Simulation summary

| Crystal | Case | Functional | Remark | Rice-Wang change in the work of separation per solute atom (negative if embrittling) (solute at its most stable site on either fracture surface) [eV] |
|---|---|---|---|---|
| H at the Σ9 (221)[1-10] symmetric tilt grain boundary in bcc Mo | one solute atom per 0.89 nm² | RPBE | only its sign in r2SCAN was checked against measurements | -0.54 |